Relaxed structures from a DFT study of Zn on Hf's site near the interface of amorphous HfO2 on amorphous InGa3Zn2O8

They can include metastable forms and reference structures, such as a clean host or a free molecule. Learned potentials proposed many of the starting structures, and made any amorphous part.

A periodic cell (Ga60Hf79In20O320Zn41), relaxed in HSE06:
520
Lattice="11 11 0 -11 11 0 0 0 25.96" pbc="T T T"
O -4.801 8.459 0.031
Ga 0.839 4.851 0.123
Ga 0.818 15.858 0.171
O 0.638 1.34 0.379
O 0.656 12.327 0.395
Ga 1.881 9.302 0.547
Ga -9.242 9.367 0.55
O 4.306 11.066 0.597
O -6.77 10.983 0.668
O 4.458 16.779 0.73
O 4.535 5.374 0.836
O 0.516 8.07 0.846
O 3.556 8.438 0.832
O 6.396 9.105 0.811
O -0.736 5.836 0.919
O -7.631 8.458 0.912
Zn 4.704 12.955 0.931
O 0.368 19.153 0.905
O 7.465 10.053 1.032
Zn -6.251 12.891 0.961
O -0.816 16.874 0.986
In -1.233 2.405 1.079
In -1.223 13.377 1.105
O -3.275 9.959 1.293
O 1.815 5.459 1.627
O 1.769 16.526 1.647
O -3.837 5.862 1.687
Zn -3.713 11.822 1.679
Zn 7.223 11.997 1.663
O -3.801 16.707 1.735
Zn -3.947 7.981 1.766
In -1.192 9.763 1.833
In -1.144 20.774 1.809
Ga 4.668 9.724 1.919
O 1.126 10.323 1.952
O -9.94 10.392 1.955
Zn 5.652 15.635 2.022
Zn 6.98 7.62 2.092
Ga -6.536 9.764 2.095
Ga -9.576 12.294 2.137
Ga 1.43 12.252 2.141
O 6.158 13.679 2.113
In 3.55 6.681 2.24
O -7.842 13.035 2.196
O 3.159 13.025 2.184
O -4.77 13.503 2.187
Zn -5.314 15.41 2.155
Ga 0.565 6.749 2.257
O -2.011 7.746 2.317
Ga 0.47 17.761 2.28
O 0.538 2.975 2.404
O 9.233 11.745 2.38
O 0.617 14.002 2.407
O -2.114 18.957 2.351
O -2.116 3.713 2.487
Ga -2.097 5.624 2.479
O -1.596 11.804 2.46
Ga -2.094 16.459 2.545
In 3.42 17.769 2.451
O -2.08 14.609 2.594
Zn 2.638 3.855 2.705
Zn 2.606 14.829 2.706
O 5.194 7.912 2.917
O -5.826 8.06 2.853
O 5.876 11.056 2.927
O -5.245 10.991 2.983
O 1.851 7.79 3.077
O 1.678 18.839 3.152
O 4.217 4.893 3.446
O 3.513 10.111 3.372
O 4.195 15.922 3.356
O -0.397 5.784 3.514
O -7.681 10.159 3.488
Zn 4.105 11.97 3.65
Zn 7.495 13.989 3.564
O -0.431 16.745 3.551
Ga 1.724 9.595 3.667
Zn -6.932 11.997 3.705
Zn -3.415 13.736 3.682
Ga -9.507 9.652 3.75
Ga 0.147 4.053 3.882
Ga 0.172 15.023 3.906
O -0.796 9.597 3.98
O -0.68 20.632 3.982
O 1.222 11.691 4.067
O -9.854 11.752 4.088
O -2.844 17.062 4.242
O -2.806 5.997 4.276
In -1.987 7.918 4.479
Ga -4.254 10.608 4.458
Ga 6.739 10.612 4.465
In -0.882 11.716 4.489
In 10.068 11.776 4.49
In -2 18.981 4.499
O 1.866 4.236 4.569
O 1.895 15.268 4.577
Ga -5.597 7.853 4.704
O -3.937 8.84 4.671
O 7.022 8.837 4.676
Ga 5.319 7.8 4.761
O -2.973 11.943 4.912
O 3.456 17.899 4.888
O -0.789 2.954 5.024
O 3.457 6.88 5
O 8.041 11.887 4.964
O -0.728 13.903 5.044
O 6.605 14.549 5.101
O -4.39 14.561 5.078
Ga 3.417 5.043 5.181
O 3.71 12.912 5.236
Ga 3.46 16.054 5.161
O -7.303 12.922 5.292
O 1.634 9.268 5.524
Ga -3.775 16.186 5.535
Ga -3.783 5.182 5.555
O 1.606 20.29 5.602
O -5.114 6.416 5.706
O 5.918 6.417 5.77
O -5.111 11.205 5.97
O 5.861 11.212 5.969
In -9.095 12.231 6.021
In 1.926 12.231 5.997
Ga 2.753 19.018 6.147
Ga 2.74 8.014 6.203
Zn -5.93 13.909 6.164
Zn 5.06 13.872 6.162
O -6.434 8.677 6.343
O -1.271 7.867 6.434
O 4.556 8.675 6.396
O -1.281 18.878 6.438
O -0.189 11.291 6.537
O -0.206 0.309 6.561
Zn 0.007 9.299 6.611
Zn -0.001 20.307 6.692
Ga -0.557 3.382 6.795
Ga -3.541 12.079 6.755
Ga 7.441 12.069 6.761
Ga -0.543 14.357 6.81
O 4.071 15.503 6.827
O 4.045 4.497 6.851
Ga -6.256 10.368 7.104
Ga 4.741 10.369 7.124
O -3.024 16.156 7.248
O 1.044 2.618 7.315
O -0.458 5.124 7.301
O -3.055 5.176 7.269
O 1.065 13.596 7.313
O -0.441 16.106 7.292
Zn -5.337 7.219 7.409
O -7.969 10.989 7.39
O 3.017 10.982 7.381
Zn 5.666 7.224 7.451
O -1.914 2.315 7.574
Ga -1.873 6.597 7.616
O -4.671 13.301 7.561
O -1.905 13.285 7.571
O 6.319 13.297 7.566
Ga -1.869 17.589 7.615
O 2.046 18.403 7.72
O 1.992 7.453 7.767
O -2.69 10.727 7.766
O 8.301 10.742 7.801
O -3.598 7.633 8.225
O 7.418 7.625 8.245
Ga -1.074 11.587 8.193
Ga 9.905 11.64 8.195
Zn 0.908 5.879 8.316
Zn 0.933 16.864 8.286
O 0.382 9.815 8.649
O -5.22 10.385 8.603
O 5.778 10.385 8.621
In -3.312 3.593 8.671
In -3.303 14.588 8.667
O 0.416 20.782 8.665
Ga 4.211 4.659 8.772
Ga -3.558 9.399 8.848
Ga 4.213 15.657 8.768
O -6.453 6.642 8.883
O 4.532 6.646 8.911
Ga 7.452 9.395 8.865
Ga -8.796 10.326 8.902
Ga 2.186 10.326 8.898
Zn 1.78 2.648 9.02
Zn 1.782 13.639 9.023
O -0.809 6.886 9.215
Zn -5.525 12.525 9.178
Zn 5.472 12.533 9.19
O -7.226 13.868 9.168
O 3.775 13.867 9.157
O -0.797 17.875 9.205
Ga 2.841 7.382 9.478
O -4.976 15.632 9.545
Ga 2.851 18.373 9.456
O 2.362 5.458 9.618
O -7.546 9.161 9.59
O 3.446 9.173 9.592
O 6.016 15.626 9.556
O 2.378 16.45 9.61
Ga -0.285 8.687 10.006
O -9.045 11.768 9.969
O 1.951 11.765 9.971
O -1.105 11.972 10.021
O 9.901 11.977 10.027
Ga -0.268 19.674 10.017
O -2.061 9.308 10.122
O 8.957 9.3 10.135
O -3.827 13.055 10.094
O 7.177 13.054 10.093
In -4.682 6.63 10.194
In 6.322 6.624 10.21
O -2.137 4.155 10.441
O -2.136 15.152 10.441
O -4.58 8.821 10.479
O 6.428 8.818 10.484
O 1.323 7.832 10.612
O 1.337 18.809 10.612
Ga -1.451 5.862 10.685
Ga -6.138 9.874 10.68
Ga 4.868 9.881 10.669
Ga -1.444 16.858 10.678
O 1.121 3.139 10.759
O -6.171 11.692 10.769
O 4.829 11.701 10.781
O 1.119 14.14 10.756
Ga -2.692 11.938 11.013
Ga 8.309 11.937 11.012
Zn -10.517 11.444 11.128
Zn 0.474 11.446 11.127
O -2.861 6.85 11.173
In -7.681 12.987 11.206
In 3.31 12.986 11.21
O -2.851 17.844 11.18
Ga 1.843 4.789 11.422
Ga 1.84 15.788 11.418
Zn -3.76 14.478 11.565
Zn 7.246 14.479 11.562
O 3.539 4.008 11.709
O -0.031 5.319 11.698
Ga -3.054 8.806 11.678
Ga 7.956 8.8 11.683
O 3.533 15.004 11.71
O -0.029 16.318 11.701
O -5.915 6.66 11.872
O 5.094 6.655 11.887
O 0.081 9.602 11.857
O 0.106 20.595 11.857
In -0.716 3.148 12.04
In -0.722 14.153 12.047
O -3.305 10.686 12.205
O 7.691 10.685 12.2
O -6.478 9.365 12.393
O 4.528 9.364 12.383
Ga 1.125 8.037 12.499
O -2.637 13.103 12.501
O 8.371 13.102 12.496
Ga 4.724 16.047 12.541
Ga 1.14 19.026 12.503
Ga 4.727 5.043 12.553
O -0.002 1.293 12.813
O 2.109 6.322 12.827
O -0.02 12.293 12.807
O 2.111 17.312 12.837
O -8.175 11.95 12.93
O 2.804 11.942 12.924
O -4.766 15.111 12.996
O 6.235 15.119 12.982
Zn -5.307 8.047 13.194
Zn 5.7 8.055 13.194
O 1.287 3.723 13.331
O 1.271 14.713 13.332
O -0.411 7.402 13.414
O -3.402 8.241 13.366
O 7.606 8.242 13.371
O -0.402 18.401 13.421
Zn -0.612 10.428 13.467
Zn 10.406 10.418 13.464
Zn -7.545 10.219 13.633
Zn 3.453 10.217 13.614
O -1.281 4.194 13.826
O -1.293 15.201 13.835
Hf 0.257 5.521 13.878
Hf 0.255 16.515 13.885
Hf 1.568 1.942 14.102
O 2.103 8.618 14.058
Hf -3.585 11.804 14.092
Hf 7.416 11.797 14.085
Hf 1.547 12.927 14.105
O 2.109 19.61 14.069
O 4.311 5.239 14.398
O 4.313 16.237 14.389
Zn -2.082 7.455 14.532
Zn -2.076 18.46 14.539
Hf 3.183 6.927 14.713
O -2.065 10.694 14.727
O 8.94 10.688 14.71
O -5.27 13.029 14.734
O 5.726 13.029 14.718
Hf 3.181 17.917 14.723
O -6.076 7.931 14.977
O 4.927 7.935 14.974
O -10.444 10.816 15.061
O 0.557 10.838 15.057
Hf -5.242 15.02 15.071
Hf 5.766 15.02 15.052
O -4.87 10.615 15.272
O 6.135 10.615 15.267
O -2.542 13.136 15.344
O 8.465 13.131 15.33
O 1.669 5.68 15.37
O 1.663 16.67 15.383
O -7.693 10.571 15.533
O 3.314 10.564 15.516
O -7.976 13.429 15.509
O 3.005 13.418 15.499
O -3.644 5.048 15.61
O -0.909 5.94 15.626
O -3.651 16.047 15.627
O -0.914 16.94 15.634
O 0.385 2.231 15.74
O 0.359 13.251 15.738
Hf -1.835 4.072 15.828
Hf -1.844 15.075 15.84
Hf 1.577 9.466 16.148
Hf -1.057 11.865 16.106
Hf 9.95 11.858 16.086
Hf -6.392 11.976 16.123
Hf 4.596 11.981 16.105
O -3.036 7.891 16.162
Hf -9.422 9.459 16.16
O -3.033 18.897 16.167
Hf -4.83 8.854 16.434
Hf 6.168 8.856 16.433
O 2.711 7.682 16.602
O 2.706 18.675 16.61
O 0.004 8.116 16.707
O -0.001 19.112 16.727
O 5.421 14.978 17.045
O -0.022 4.128 17.078
Hf 0.694 6.212 17.085
Hf 1.817 13.998 17.147
O -5.577 14.974 17.067
O -0.043 15.127 17.1
Hf 0.678 17.204 17.097
Hf 1.833 2.995 17.152
O -0.889 10.39 17.485
O 10.111 10.391 17.479
O -5.504 7.184 17.567
O 5.496 7.18 17.567
O -5.045 12.215 17.612
O 5.94 12.213 17.597
O -2.536 4.291 17.739
Hf -1.858 8.5 17.745
Hf -4.137 5.614 17.821
O -2.546 15.285 17.763
Hf -4.149 16.608 17.845
Hf -1.867 19.499 17.756
O -1.451 1.865 17.851
O -6.059 9.71 17.914
O -3.509 9.693 17.899
O 4.944 9.705 17.918
O 7.488 9.698 17.899
O -8.829 10.076 17.903
O 2.157 10.108 17.877
O -1.471 12.849 17.879
O -7.496 12.887 17.893
O 3.497 12.893 17.876
O 2.191 4.835 18.011
O 2.172 15.834 18.02
Hf -7.315 8.082 18.441
Hf 3.694 8.072 18.443
O 1.06 1.75 18.538
O 1.051 12.762 18.525
O -2.753 6.856 18.697
O -2.761 17.853 18.713
Hf -5.72 13.831 18.821
Hf 5.266 13.837 18.793
Hf -0.924 3.676 18.918
O -0.233 5.78 18.921
Hf -0.943 14.661 18.939
O -0.251 16.778 18.94
O 1.673 7.522 18.992
O 1.659 18.518 19.011
Hf -4.582 10.945 19.213
Hf 6.419 10.957 19.2
Hf -0.911 11.424 19.238
Hf 10.119 11.455 19.209
Hf -8.299 11.495 19.315
Hf 2.677 11.503 19.3
O -0.852 8.452 19.547
O -4.848 15.721 19.49
O 6.155 15.716 19.462
O -0.882 19.446 19.572
O 3.845 6.433 19.678
O 3.839 17.433 19.655
O -4.079 13.096 19.806
O 6.914 13.09 19.776
Hf 1.793 5.635 19.923
Hf 1.771 16.627 19.927
O -6.358 11.934 19.968
O 4.626 11.954 19.963
O -7.727 9.414 20.105
O 3.254 9.425 20.081
O -2.625 10.814 20.105
O 8.404 10.82 20.072
O -10.206 10.797 20.175
O 0.789 10.791 20.168
O 0.768 3.896 20.303
O -2.097 4.555 20.314
O 0.741 14.897 20.332
O -1.09 2.09 20.422
O -1.095 13.072 20.438
O 4.186 14.477 20.421
O -2.094 15.543 20.374
Hf -1.533 6.545 20.458
Hf 0.987 8.784 20.522
O -6.776 14.455 20.471
Hf -1.558 17.53 20.485
Hf 0.958 19.786 20.526
O -4.856 9.773 20.92
O 6.175 9.794 20.918
O -8.601 12.607 21.113
O 2.356 12.628 21.096
Hf 4.717 5.344 21.246
Hf 7.522 14.354 21.218
Hf 4.709 16.358 21.198
O 0.41 6.806 21.267
O -2.941 7.731 21.333
Hf -3.485 14.334 21.276
O 0.382 17.793 21.293
O -2.959 18.709 21.357
Hf 0.591 2.274 21.497
Hf 0.562 13.282 21.534
Hf 8.162 9.652 21.734
O 2.651 5.611 21.76
Hf -2.892 9.671 21.804
O 2.642 16.646 21.754
Hf -6.618 9.089 21.866
Hf 4.395 9.101 21.865
O -0.717 9.494 21.938
O -0.673 20.461 21.945
O -4.397 4.981 22.003
O -5.735 7.224 22
O 5.288 7.227 22.005
Hf 4.178 13.045 21.985
Hf -6.799 13.06 22.052
O -4.387 15.974 22.057
O 2.293 8.453 22.159
O 2.24 19.471 22.17
O -1.896 5.796 22.536
O -6.737 10.995 22.542
O 4.194 11.028 22.479
O -4.787 13.171 22.518
O 6.18 13.247 22.469
O -1.919 16.828 22.658
O -2.365 2.86 22.855
O -2.329 13.827 22.878
O -6.762 14.998 22.948
O 4.195 15.017 22.894
Hf -3.794 6.752 22.959
Hf -3.848 17.768 23.038
O 0.473 3.461 23.09
Hf 1.613 6.786 23.087
O 0.485 14.477 23.131
Hf 1.583 17.799 23.084
O 0.476 0.942 23.2
O 0.433 11.945 23.244
O -3.913 8.795 23.441
O 8.767 10.848 23.39
O 7.161 8.864 23.454
O -2.314 10.744 23.508
Hf -0.237 21.159 23.749
Hf -1.323 4.347 23.781
Hf -0.32 10.152 23.755
Hf -1.345 15.319 23.82
O 0.322 8.21 23.983
O -6.782 8.94 24.013
O 4.401 9.037 23.952
O -7.851 12.695 24.023
O 3.147 12.754 24.007
O 0.3 19.2 24.026
Hf -3.938 13.258 24.425
Hf 7.044 13.358 24.351
O 3.041 17.389 24.423
O 0.236 5.79 24.476
O -5.258 6.022 24.467
O 5.71 6.118 24.522
O 2.966 6.333 24.479
Hf 3.92 10.875 24.532
Hf -7.074 10.872 24.563
O 6.083 11.453 24.576
O 0.226 16.812 24.554
Hf 1.269 2.197 24.657
O -4.925 11.329 24.73
Hf 1.272 13.186 24.674
O -2.637 6.854 24.785
Hf 4.082 15.542 24.766
Hf 4.133 4.611 24.867
Hf 7.589 10.194 24.902
O -9.133 10.282 24.937
O -2.75 17.95 24.92
O -2.975 4.061 24.963
O 1.941 10.272 24.957
O -3.014 15.048 24.97
Zn 4.384 7.536 25.093
Hf -3.503 9.95 25.13
O 2.297 3.822 25.433
Hf -0.83 7.37 25.404
Hf -6.416 7.494 25.363
O -5.597 13.999 25.394
O 5.398 14.109 25.398
Hf -0.904 18.381 25.421
O -0.361 3.482 25.49
O -1.371 9.451 25.524
O -0.363 14.495 25.539
O 2.294 14.846 25.473
O -1.38 20.56 25.512
Zn -3.789 5.584 25.773
O 8.176 12.373 25.818
Zn -3.903 16.546 25.797
O -2.789 12.372 25.888
